When ScZn2Sb in I4/mmm (lattice fixed to that of ScAu2Sb) is calculated with HSE06 hybrid DFT, the calculated band gap E_g is 0.00 eV.